Simulation summary

formula	space group	case	functional	remark	result
LaSiO3F	P-62m, hexagonal	-	r²SCAN	doubtful	directionally averaged hole effective mass (harmonic mean) 2.636 m_e
NbSe2Br2	C2/m, monoclinic	freestanding sheet, 2-layer stack	LDA	doubtful	directionally averaged hole effective mass (harmonic mean) 2.771 m_e
Sc2CrH6	Fm-3m, cubic	-	HISS	doubtful	directionally averaged hole effective mass (harmonic mean) 3.079 m_e
Y3CuO6	P-1	-	PBEsol+U	doubtful	directionally averaged hole effective mass (harmonic mean) 1.268 m_e
ordered Hf0.25Zr0.75Cl2	Cm, monoclinic	-	rVV10	doubtful	directionally averaged hole effective mass (harmonic mean) 0.665 m_e
Cs2ZrCl4Br2	C2/m	-	HSEsol	doubtful	directionally averaged hole effective mass (harmonic mean) 3.123 m_e
La2AgP2O	C2/m, monoclinic	-	r²SCAN	-	directionally averaged hole effective mass (harmonic mean) 0.612 m_e
CsSbF4	C2, monoclinic	-	r²SCAN	doubtful	directionally averaged hole effective mass (harmonic mean) 5.025 m_e
Cs2TlH3F6	C2/m	-	HSE06	doubtful	directionally averaged hole effective mass (harmonic mean) 3.913 m_e
Na4Cd4As3P	P-43m	-	HSE06	-	directionally averaged hole effective mass (harmonic mean) 0.081 m_e; enthalpy of mixing ΔH_mix from the F-43m end members NaCdAs and NaCdP 2.295 meV/atom
RbBrF2	R-3m, rhombohedral	-	r²SCAN+D3(BJ)	-	directionally averaged hole effective mass (harmonic mean) 2.765 m_e
CdAl4As2P2S	Pm, monoclinic	-	PBEsol+D3(BJ)	-	directionally averaged hole effective mass (harmonic mean) 0.329 m_e
ordered MoSSe0.5Te0.5	C2/m, monoclinic	freestanding sheet, 1-layer slab	r²SCAN+rVV10	doubtful	directionally averaged hole effective mass (harmonic mean) 0.643 m_e
Ge2O3	R-3, rhombohedral	freestanding sheet, 1-layer slab	LDA	-	directionally averaged hole effective mass (harmonic mean) 1.237 m_e
ordered Ru2Si1.5Ge1.5	C222, orthorhombic	-	GGA-PBEsol	doubtful: the gap is so narrow that the bands may be inverted	directionally averaged hole effective mass (harmonic mean) 0.291 m_e
Ca2Zn2SO3	Pmm2	-	r²SCAN+rVV10	-	directionally averaged hole effective mass (harmonic mean) 0.497 m_e
CsAu2As	Cmcm	-	GGA-PBEsol	-	directionally averaged hole effective mass (harmonic mean) 0.576 m_e; highest zone-center phonon frequency of the computed cell 271.7 cm^-1
HfGeO4	I41/amd, tetragonal	-	TASK	-	directionally averaged hole effective mass (harmonic mean) 2.455 m_e
stannite Cu2CdGeS4	-	-	LDA	-	directionally averaged hole effective mass (harmonic mean) 0.212 m_e; optical transition energy (median) 4.016 eV
Na2HOBr	P21/m	-	GGA-PBEsol	doubtful	directionally averaged hole effective mass (harmonic mean) 0.893 m_e
YHOSe	P21/m, monoclinic	-	GGA-PBEsol	doubtful	directionally averaged hole effective mass (harmonic mean) 0.795 m_e
SrZn2P2	I4/mmm, tetragonal	-	PBEsol+U	doubtful: the gap is so narrow that the bands may be inverted	directionally averaged hole effective mass (harmonic mean) 0.321 m_e
ordered Hg0.4Zn0.6S0.8Se0.2	I-4m2, tetragonal	-	r²SCAN	-	directionally averaged hole effective mass (harmonic mean) 0.258 m_e
ScSeCl	Pmmn, orthorhombic	freestanding sheet, 3-layer stack	rVV10	-	directionally averaged hole effective mass (harmonic mean) 0.352 m_e